With DFT-LDA, we obtain for orthorhombic Sn4SSe2Te (No. 47) a highest zone-centre vibration of the computed cell of 168.3 cm⁻¹. Calculations on trigonal K5NaSb2 (No. 156) with PET-OMAD-S (machine-learned potential) yield a highest zone-centre vibration of the computed cell of 148.8 cm⁻¹ and an energy of mixing from Na3Sb and K3Sb in the P63/mmc structure of 18.62 meV/atom. Calculations on monoclinic Ca2Br3Cl (No. 6) with PET-OMat-S (machine-learned potential) yield a highest zone-centre vibration of the computed cell of 210.2 cm⁻¹. With PBE+D3(BJ), we obtain for In2SeTe (Cm) a highest zone-centre vibration of the computed cell of 207.4 cm⁻¹. With SevenNet-0 (machine-learned potential), we obtain for orthorhombic Hf2Nb3CN4 (No. 71) a highest zone-centre vibration of the computed cell of 532.2 cm⁻¹. With GFN1-xTB (tight binding), we obtain for luzonite-type AlGa3As4 a highest zone-centre vibration of the computed cell of 313.6 cm⁻¹ and an energy of mixing from GaAs and AlAs in the F-43m structure of -22.52 meV/atom. With DFT-LDA, we obtain for zinc-blende SiGe a highest zone-centre vibration of the computed cell of 414.3 cm⁻¹ and an energy of mixing from Ge and Si in the Fd-3m structure of 21.83 meV/atom. Calculations on orthorhombic K2LiP (No. 63) with DFT-LDA yield a highest zone-centre vibration of the computed cell of 551.8 cm⁻¹. Calculations on rhombohedral ScBi2AlO6 (No. 146) with DFT (PBE) yield a highest zone-centre vibration of the computed cell of 575.3 cm⁻¹. With r2SCAN meta-GGA, we obtain for monoclinic InAlPSb (No. 6) a highest zone-centre vibration of the computed cell of 373.9 cm⁻¹. Calculations on cubic Be4TeSe3 (No. 215) with DFT (PBEsol) yield a highest zone-centre vibration of the computed cell of 618.0 cm⁻¹ and an energy of mixing from BeTe and BeSe in the F-43m structure of 30.44 meV/atom. With PET-OMat-S+D3(BJ) (machine-learned potential), we obtain for orthorhombic BiAsS2I2 (No. 26) a highest zone-centre vibration of the computed cell of 350.5 cm⁻¹.